Computed values

## zinc-blende MgSe
PBEsol results
density: 3.281 g/cm3
average nearest-neighbor distance: 2.570 angstrom
length of lattice vector a: 5.935 angstrom
mean distance between the magnesium site and the 4 closest atoms: 2.570 angstrom
experiment: MgSe (cubic): density = 4.2 g/cm³